compound & case & functional & Fermi-referenced Ru 3d5/2 XPS binding energy calibrated to a single measured peak [eV] & E_B(Ru 3d5/2) − E_B(substrate Ru 3d5/2) [eV] \\
\hline
O-precovered Ru(0001) (0.25 ML, hcp sites, 2×2) & surface Ru atom (bonded to H and 9 Ru; 1.2 Å below the adsorbate-free surface's top heavy atom) beside adsorbed atomic H, areal coverage of 0.99 per square nanometer & PBEsol ΔSCF on r²SCAN+rVV10 geometries & 279.54 & -0.46 \\